r2SCAN+D4 gives a (100)-oriented surface of Zn2Cd3S5 (C2, monoclinic) (17.9 Å film) (remark: doubtful: it includes the strain energy of another functional's geometry) a surface energy of 1.0 J/m2.
v2-sregTM predicts that a (100)-oriented surface of LiRbCl2 (P4/nmm, tetragonal) (7.1 Å film) has a computed smallest direct gap of 4.988 eV.
HSE06 gives a (010)-oriented surface of Bi2GaIn8 (Immm, orthorhombic) (8.0 Å film) a computed band gap of 0.0 eV.
HISS predicts that a (110)-oriented surface of Ti3HfC2N2 (P4mm, tetragonal) (6.5 Å film) has a density of states within about 0.2 eV of the Fermi level of 0.212 states/eV per atom.
SevenNet-0 (machine-learned potential) gives a (001)-oriented surface of InLa2 (Pnma, orthorhombic) (9.8 Å film) a surface energy of 0.6 J/m2.
HSE06+D3(BJ) predicts that the H(i)^0 defect in PdTe4 (P-1, triclinic) (30-atom cell, Pd-rich) (remark: doubtful: it includes the strain energy of another functional's geometry) has a formation energy of 0.1 eV.
PBEsol predicts that ZrLi2Na2S3O (Cm, monoclinic) (remark: doubtful: the cell and its end members may not have kept one structure) has an energy of mixing from Na2Li2ZrO4 and Na2Li2ZrS4 in the C2/m structure of -8.063 meV/atom.
r2SCAN+rVV10 gives the V(Cu)^0 defect (next to 6 Al and 3 Y) in AlCuY (P-62m, hexagonal) (27-atom cell, from the pure elements) a formation energy of 1.6 eV.
r2SCAN gives a (010)-oriented surface of YSbS3 (P21/m, monoclinic) (8.1 Å film) an electron affinity of 3.9 eV.
r2SCAN gives the Al(Sn) defect in SnTiBa2O6 (Fm-3m, cubic) (1 in 4) (remark: doubtful) a net spin moment of the cell of 0.099 μB and a largest spin moment on one atom of 0.014 μB.
PBEsol gives a (100)-oriented surface of thorium chloride (ThCl4) (I41/a, tetragonal) (9.7 Å film) a surface energy of 0.2 J/m2.
PBEsol+DMFT predicts that FeCaBa2Se6 (C2/m, monoclinic) has a largest lasting moment of a d shell in the paramagnet of 3.882 μB and a largest instantaneous moment of a d shell of 3.957 μB.
r2SCAN gives the Si(C) defect (site 2 of 2) in NbTiC (R3m, rhombohedral) (1 in 8) a density of states within about 0.4 eV of the Fermi level of 0.614 states/eV per atom.
HSE12s predicts that a (110)-oriented surface of C49-titanium disilicide (17.0 Å film) has a density of states within about 0.2 eV of the Fermi level of 0.227 states/eV per atom.
r2SCAN gives a (11-20)-oriented surface of MoW2Ta3 (P3m1, trigonal) (6.8 Å film) a surface energy of 3.0 J/m2.
r2SCAN gives a (100)-oriented surface of AgLaSb2 (P4/nmm, tetragonal) (4.4 Å film) a mean distance to the nearest neighbour of 2.939 Å, a distance between the film's outermost nuclei of 3.853 Å and a shortest distance between two atoms of 2.814 Å.
HISS predicts that a (010)-oriented surface of HfCu2S3 (P21/m, monoclinic) (5.5 Å film) has an ionization potential of 6.0 eV.
HSE06 predicts that a neutral Ag-on-Pt antisite (next to 2 Ag, 2 Hf and 8 Pt) in HfPt6Ag (P4/mmm) (32-atom cell, from the pure elements) (remark: doubtful: it includes the strain energy of another functional's geometry) has a formation energy of 0.6 eV.
r2SCAN gives Hf2CSe (P63/mmc) a density of states within about 0.4 eV of the Fermi level of 0.204 states/eV per atom.
r2SCAN+D3(BJ)-ATM gives a (100)-oriented surface of RhMoZr6 (I4/mmm, tetragonal) (11.6 Å film) a density of states within about 0.2 eV of the Fermi level of 1.077 states/eV per atom.
r2SCAN predicts that the Cd(Ga) defect (site 1 of 4) in Al4Ga4NP7 (P1, triclinic) (1 in 8) has a substitution energy of 1.7 eV.
LDA gives the Cd(Hg) defect (2-fold site) in Hg2OCl (P-1, triclinic) (1 in 16) (remark: doubtful: it includes the strain energy of another functional's geometry) a substitution energy of -0.9 eV.
r2SCAN+SOC gives a neutral Y vacancy (next to 2 Al and 5 Ga) in Y4Ga3Al (Pmm2) (32-atom cell, from the pure elements) (remark: doubtful: it includes the strain energy of another functional's geometry) a formation energy of 3.6 eV.
PBEsol gives the Bi(Si) defect (site 2 of 3) in VSiC2 (P3m1, trigonal) (1 in 12) a density of states within about 0.4 eV of the Fermi level of 0.376 states/eV per atom.
TM gives a (100)-oriented surface of Pt2MnSc (I4/mmm, tetragonal) (8.2 Å film) a magnetic moment of 1.1 μB/atom.
r2SCAN predicts that a (11-20)-oriented surface of AlIn3Sb4 (P3m1, trigonal) (11.3 Å film) has an ionization potential of 5.0 eV.
HSE06 predicts that the Ti(Mo) defect in molybdenum (Mo) (1 in 32) has a density of states within about 0.4 eV of the Fermi level of 0.435 states/eV per atom.
r2SCAN predicts that the V(Sn)^0 defect in SnNbK2O6 (Fm-3m, cubic) (40-atom cell, from the pure elements) has a formation energy of 9.3 eV.
HISS predicts that the V(Pd)^0 defect (site 1 of 4) in Pd9Y2La (P4/mmm, tetragonal) (24-atom cell) has a density of states within about 0.4 eV of the Fermi level of 0.225 states/eV per atom.
HSE06 gives the V(Au)^0 defect in AuAgBa2Sb2 (P-6m2, hexagonal) (24-atom cell, from the pure elements) (remark: doubtful: it includes the strain energy of another functional's geometry) a formation energy of 1.1 eV.
DD-r2SCANH predicts that the P(N) defect (site 1 of 4) in Al2B5N7 (C2, monoclinic) (14.3% P) has a computed widest gap near the Fermi level of 4.576 eV and a computed gap between filled and empty levels of 4.576 eV.
r2SCAN gives V substituting for Zr (14-fold site) in ZrCoSi2 (Immm) (1 in 8) a substitution energy of 2.6 eV.